First-principles data

| Crystal | Symmetry | Case | Method | Average outward breathing displacement of the defect's nearest neighbours [Å] | max. displacement of host atoms [Å] |
|---|---|---|---|---|---|
| AgTaS3 | Cmcm | neutral S vacancy (10-fold site), 30-atom cell | PBE | -0.189 | 1.372 |